Calculated properties

TaF5 adsorbed on Si-terminated TaSi2(10-12) precovered with 7.9 Cl per nm², 1.53 nm² cell
functional: rev-vdW-DF2
remark: the surface itself rearranges; the layer rearranges into a lower form than its reference; may include a further rebuilding of the surface
longest Ta-F bond length within the adsorbate: 1.91 Å